Computed values

We ran PBEsol on rescaled r²SCAN geometries on H trapped at a vacancy of B in ZrB2 in P6/mmm (remark: not checked against measurements) and found that its log10 of the vacancies per host atom needed to trap half of the H (100 °C) is -26.3, its log10 of the vacancies per host atom needed to trap half of the H (400 °C) is -14.9 and its log10 of the vacancies per host atom needed to trap half of the H (800 °C) is -9.7.
When non-polar orthorhombic HfO2 (space group Pbcn) doped with 6.25 cat.% Te (cell and ions relaxed to zero stress, single Hf30Te2O64 SQS cell) is calculated with r²SCAN+rVV10 (remark: not checked against measurements), the energy relative to the polar Pca21 phase is 76.6 meV per formula unit.
When Gd–Ce co-doped polar o-phase Hf0.5Zr0.5O2 (Pca2_1) with Gd on 12.5% and Ce on 6.25% of cation sites, compensated by vacancies on 3.12% of O sites (zero stress, single Hf13Zr13Gd4Ce2O62 SQS, lowest-energy unconstrained switching path found, 32 f.u. reversed) is calculated with r²SCAN+rVV10 (remark: not checked against measurements; the polar phase is strongly distorted; a more distorted form of the stress-free polar phase is lower), the switching barrier is 76.1 meV per formula unit.
We ran PBEsol + defect scattering theory on the C interstitial in hexagonal VSi2 in P6222, #180 (remark: not checked against measurements; only the initial slope, as a whole at.% may add far less) and found that its residual resistivity in the dilute limit (averaged over directions) is 52.3 μΩ cm per at.%.
When a Cl atom (bonded to Ta; Cl-Ta 2.31 Å; one of 4 alike) of intact adsorbed TaCl5 on (0001) surface of α-quartz (SiO2) with 9.7 geminal silanol groups per nm² (surface coverage 0.70 nm⁻²) is calculated with PBEsol ΔSCF on r²SCAN+rVV10 geometries (remark: not checked against measurements), the core-level Cl 2p3/2 binding-energy shift (relative to Cl bonded to Ta in gaseous TaCl5, 2.27 Å from its heavy neighbour) is -1.51 eV.
We ran LAK on r²SCAN geometries on an O atom (bonded to 3 In and 1 Zn; 2.94 Å from the defect) at interstitial H (charge +1; as a hydroxyl; nearest metals In at 2.6 Å, Ga at 2.6 Å, In at 2.7 Å, Ga at 2.8 Å and In at 2.8 Å) in amorphous mixed oxide of indium, gallium and zinc in the atomic proportions 2:1:1 (remark: such values missed their lab check; a learned potential made the glass; the sign means little, as η is near 1) and found that its quadrupole coupling C_Q of ¹⁷O is 1.42 MHz.
When the reaction O-H* + APTES → O-Si(OEt)2(C3H8N)* + EtOH (APTES = (3-aminopropyl)triethoxysilane) on a-HfO2 (6.7 OH/nm²) (1.19 nm² of surface per supercell) is calculated with optB88-vdW//r²SCAN+rVV10 (remark: not checked against measurements; one patch of a glass that a learned potential made), the reaction energy (from the separated reactants to the adsorbed products) is -2.33 eV, the reaction energy (from the separated reactants to the separated products) is -1.59 eV and the desorption energy of the gaseous product is 0.73 eV.
We ran r²SCAN on heavily tungsten-doped SnO2 (P42/mnm) with 2.08% tin-site substitution (5.7×10²⁰ cm⁻³) (neutral dopants on a regular lattice, r2SCAN cell of the dopant-free crystal, SOC off) (remark: not checked against measurements) and found that its magnetic moment per dopant is 1 μB, its magnetic moment on W is 0.77 μB and its magnetic moment on W's neighbors is -0.04 μB.
When gaseous GeCl4(py) (name: tetrachloro(pyridine)germanium) is calculated with binary-encounter-Bethe (BEB) theory on Hartree-Fock orbitals with an ωB97M-V threshold (remark: not checked against measurements), the peak total electron-impact ionization cross section is 26.0 Å² and the electron energy at the peak of the ionization cross section is 74 eV.
When tricarbonyl(cycloheptatriene)molybdenum adsorbed on a full inhibitor layer of ethanol (bound by EtOH → C2H5O* + ½ H2; 5.9 per nm²), less one molecule per cell, on Mo (110), bare (1.54 nm² of surface per supercell) is calculated with r²SCAN+rVV10 (remark: not checked against measurements; it binds more strongly between the inhibitors; the reference layer relaxed to a lower form), the molecular adsorption energy (negative if bound) is -0.61 eV.
We ran r²SCAN on tetragonal (P42/nmc) ZrO2 with La on 6.25% of the cation sites and Mo on 3.12% of the cation sites (stress-free, one quasi-random Zr29La2MoO64 cell) (remark: not checked against measurements) and found that its mean optical permittivity is 5.09.
When the gas-phase dissociation P(OEt) → P + OEt is calculated with PBE0-D3(BJ)//ωB97X-D3(BJ) (remark: not checked against measurements; a structure keeps a stray imaginary mode), the bond dissociation energy at 0 K is 3.21 eV.